Simulation summary

DD-RSH-CAM predicts that GaPS₂Se₂ (space group C2, monoclinic) (at the lattice parameters of InPS₂Se₂) has a calculated bandgap energy of 3.60 eV.